Formula & Space group & System & experimental value & Method & Remark & Result \\
\hline
InS & R-3m & sheet, 1 layer & - & DFT-LDA & - & direction-averaged hole mass m$_h$ (harmonic mean) 3.612 m0 \\
Ba2Pt4InSn & P-3m1 & - & - & SevenNet-0 (machine-learned potential) & - & softest optical mode frequency at q = 0 (negative if unstable) 24.67 cm^-1 \\
tetragonal Mo1 Ta5 (110) surface & P4/mmm & thickness t = 6.9 Å & - & HSE06 hybrid DFT & - & density of states within about 0.2 eV of the Fermi energy 0.957 states/eV per atom \\
trigonal Hf1 Pt1 S8 Sn2 & P3m1 & Br-on-S substitution (BrS) (site 6 of 8), 1 out of 24 & - & r2SCAN+rVV10 & - & a-axis lattice constant 3.634 angstrom; cell length c 23.34 angstrom; average nearest-neighbor distance at the 3-coordinate dopant site 2.851 angstrom; relative variation of the volume per atom 1.194 % \\
tetragonal Bi3 Cu1 Hf2 & P-4m2 & Zn-on-Cu substitution (ZnCu), 1 out of 4 & - & r2SCAN meta-GGA & - & a-axis lattice constant 4.030 angstrom; cell length c 8.738 angstrom; average nearest-neighbor distance at the 8-coordinate dopant site 2.964 angstrom; relative variation of the volume per atom 0.463 % \\
monoclinic Ni4 Pd1 (100) surface & C2/m & thickness t = 3.6 Å & - & DFT (PBEsol) & - & workfunction 4.9 eV \\
CsAg2Br2Cl & Ama2 & - & - & DFT (PBEsol) & - & heat of formation -0.9 eV atom⁻¹ \\
monoclinic Ba2 S1 Se3 Si1 & P2$_1$ & - & - & DFT (PBEsol) & - & V/N 29 A^3/atom \\
HfNi2Si2 & P4/nmm & Zr substituting for Hf, 1 in 8 & - & HISS & - & density of states within about 0.4 eV of the Fermi energy 0.279 states/eV per atom \\
SrPtCuAs2 & P4/nmm & neutral Cu vacancy, 30-atom cell, from the pure elements & - & HSE06 hybrid DFT & doubtful: it includes the strain energy of another functional's geometry & energy of formation 0.8 eV \\
hexagonal Cu1 Nb6 P2 & P-62m & - & - & DFT (PBEsol) & - & density of states within about 0.4 eV of the Fermi energy 0.755 states/eV per atom; Voigt–Reuss–Hill shear modulus 54.70 GPa; E$_{VRH}$ 150.9 GPa; C$_{11}$ 271.2 GPa; C$_{12}$ 218.7 GPa; C$_{13}$ 149.9 GPa \\
HfMoSi & P31m & Nb substituting for Mo, 1 in 9 & - & r2SCAN meta-GGA & - & substitutional energy 0.1 eV \\
beta-TaNO & P21/c & Ge substituting for Ta, 1 in 8 & - & DFT (PBEsol) & - & M$_{tot}$ per cell 0.999 Bohr magnetons; highest spin magnetic moment among all atomic sites 0.387 Bohr magnetons \\
tetragonal Cd1 Se5 Sn4 (110) surface & I4/m & thickness t = 13.2 Å & - & HSE06 hybrid DFT & - & surface energy 0.1 J/m² \\
monoclinic Ge1 O2 (100) surface & C2/m & thickness t = 13.7 Å & - & SevenNet-0+D3(BJ) (machine-learned potential) & - & surface energy 0.9 J/m² \\
cubic Mo1 V3 & Fm-3m & neutral vanadium monovacancy (v$_\text{V}$) (next to 8 V), 32-site supercell & - & r2SCAN meta-GGA & - & density of states within about 0.4 eV of the Fermi energy 1.314 states/eV per atom \\
trigonal Mg3 S5 Se3 Zn5 & P3m1 & - & - & HSE06 hybrid DFT & - & calculated widest band gap in the vicinity of the Fermi level 2.588 eV; calculated HOMO-LUMO gap 2.588 eV \\
trigonal Hf2 Te6 Ti1 & P-3m1 & I-on-Te substitution (ITe) (site 1 of 3), 1 out of 24 & - & rVV10 & - & density of states within about 0.4 eV of the Fermi energy 0.440 states/eV per atom \\
Li3HTeO4 & P21/m & neutral O vacancy (next to 1 H), 36-atom cell & - & DD-r2SCANH & - & calculated widest band gap in the vicinity of the Fermi level 6.351 eV; calculated HOMO-LUMO gap 6.351 eV \\
cubic Cu$_3$N & - & - & optical gap = 1.92 eV (anti-ReO3, UV-vis absorption) & HSEsol & - & calculated widest band gap in the vicinity of the Fermi level 0.814 eV; calculated HOMO-LUMO gap 0.814 eV \\
orthorhombic Ag1 Hf1 In1 S3 & Cmcm & - & - & r2SCAN meta-GGA & - & V/N 23 A^3/atom \\
monoclinic Mo1 Ni4 Si4 Ti3 & Pm & neutral Ti antisite on the Ni site (TiNi) (site 1 of 4), 24-site supercell & - & DFT (PBEsol) & - & density of states within about 0.4 eV of the Fermi energy 0.661 states/eV per atom \\
tetragonal BaTiO$_3$ & P4mm & W-on-Ti substitution (WTi), 1 out of 8 & undoped BaTiO3 (tetragonal, P4mm): band gap = 3.3 eV & HSE06 hybrid DFT & - & calculated widest band gap in the vicinity of the Fermi level 2.904 eV; calculated HOMO-LUMO gap 0.000 eV \\
hexagonal Ba3 O9 Ru2 Zr1 & P6$_3$/mmc & Cl-on-O substitution (ClO) (next to 2 Ru), 1 out of 18 & - & r2SCAN meta-GGA & - & density of states within about 0.4 eV of the Fermi energy 0.424 states/eV per atom \\
orthorhombic Cd1 Hg4 Se1 Te4 (100) surface & Imm2 & thickness t = 9.1 Å & - & DFT-LDA & doubtful: it includes the strain energy of another functional's geometry & surface energy 0.3 J/m² \\
orthorhombic Al13 Ga9 Sr6 Zn2 & C222 & large pair separation & - & r2SCAN meta-GGA & - & a-axis lattice constant 6.218 angstrom; lattice constant b 18.58 angstrom; cell length c 11.04 angstrom; minimum Zn–Zn separation 4.366 angstrom \\
monoclinic Fe5 Ni6 Si1 & C2/m & neutral Fe monovacancy (VFe) (next to 3 Fe, 8 Ni and 1 Si), 24-site supercell, all Δμ = 0 relative to the elemental phases & - & PET-OMat-S (machine-learned potential) & - & energy of formation 1.5 eV \\
monoclinic Ga3 Pd2 Y2 & C2/m & neutral Pd antisite on the Y site (PdY), 28-site supercell, all Δμ = 0 relative to the elemental phases & - & vdW-DF-C09 & doubtful: it includes the strain energy of another functional's geometry & energy of formation 1.6 eV \\
tetragonal Al3 Pt2 Ru2 Ti1 (110) surface & P4mm & thickness t = 10.9 Å & - & HSE06 hybrid DFT & - & calculated energy gap 0.0 eV \\
tetragonal Ga1 Sc1 Zn2 & P4/mmm & Ge-on-Ga substitution (GeGa), 25% Ge-doped & - & HSE12s & - & density of states within about 0.4 eV of the Fermi energy 0.372 states/eV per atom \\
Re3Ru & Imm2 & (100) surface, 8.2 Å film & - & DFT (PBEsol) & - & surface energy 3.7 J/m² \\
InGaBi2 & C2/m & (110) surface, 4.3 Å film & - & HSE06 hybrid DFT & - & calculated energy gap 0.0 eV \\